Crystal & Space group & System & Method & Remark & Result \\
\hline
Zr4InC2Sb & P-6m2 & - & r²SCAN & - & magnetic moment 0.00 μB/atom \\
monoclinic LaPO4 & - & - & r2SCAN+U ΔSCF, scaled to measurement & - & estimated energy of Ce³⁺'s lowest 4f-5d absorption 4.51 eV \\
tetragonal Ca3Cs4Cl10 & I4/mmm & - & the study of doping limits (r2SCAN+rVV10, against HSE06's band edges) & - & p-type doping limit above the valence-band top 0.67 eV \\
cubic ordered Sn0.125Ge0.875F4 & I-43m & - & optB86b-vdW & - & volume 16.0 Å³/atom \\
orthorhombic Hf4ZnCa23O32 & Amm2 & - & r2SCAN0 & - & formation energy -3.29 eV/atom \\
Ba16CoSc7Mo8O48 & Fmmm & - & r2SCAN+U & - & volume 13.7 Å³/atom \\
tetragonal Pd7MnCa2P3(103) surface & I-4m2 & - & r²SCAN & - & surface energy 1.31 J/m2 \\
tetragonal In2GeTe4 & I-4 & - & HSE & - & calculated band gap 1.06 eV \\
Fe5RhGa6 & Cmmm & - & r²SCAN & - & volume 13.1 Å³/atom \\
trigonal Co3Fe2Ge(10-13) surface & P-3m1 & - & r²SCAN & - & surface energy 2.27 J/m2 \\
Nb3Mo2Ru & P4/mmm & (102) surface & r²SCAN & - & work function 4.16 eV \\
monoclinic NbSc2C2 & C2/c & - & r²SCAN & - & density 4.68 g/cm³; energy above competing phases 29 meV/atom; cohesive energy 6.62 eV/atom; states at Fermi level 0.35 per eV per atom \\
NiGa2Te4 & P-3m1 & - & r2SCAN+rVV10 & - & exfoliation energy 16.6 meV/Å²; exfoliation energy without the dispersion term 3.23 meV/Å² \\
tetragonal Co8Pr3LaAs8 & P4/mmm & - & r²SCAN & - & bulk modulus 109 GPa \\
Cd2GeSe4 & I-4 & - & r2SCAN+rVV10 & - & formation energy -0.55 eV/atom \\
rhombohedral La6TeO12 & R-3 & - & G₀W₀@r2SCAN & - & calculated band gap by G0W0 5.18 eV \\
orthorhombic Mo8Ga7NiO32 & Fmm2 & - & r2SCAN+U & - & bulk modulus 215 GPa \\
hexagonal Sn3ZnEu2(10-14) surface & P6_3/mmc & - & r²SCAN & - & adsorption energy of whole H2 in r2SCAN -0.14 eV \\
Sc4GeSe3 & R-3m & - & r2SCAN+rVV10 & - & shear modulus 51 GPa; Young's modulus 128 GPa \\
Mg3Zn12SnS16 & I-43m & (100) surface & r²SCAN & perhaps lowered by a distortion & surface energy 0.84 J/m2 \\
ZnWN2 & P63/mmc & - & r²SCAN & - & formation energy -0.41 eV/atom \\
orthorhombic Al2Sr2O5 & Ima2 & Pb atom occupying an Al lattice site (PbAl) & r2SCAN, against HSE06's band edges & - & defect's donor level, below the conduction-band bottom 2.64 eV; defect's acceptor level, above the valence-band top 1.93 eV; defect's deepest level, from the nearer band edge 1.93 eV \\
rhombohedral NiCo2V(0001) surface & R-3m & - & RPBE & on the VCo3 side of (0001), next to Co and V & energy of H2S's fragments side by side in RPBE -1.72 eV \\
Zr2GeTe & P63/mmc & - & r2SCAN+rVV10 & - & bulk modulus 106 GPa \\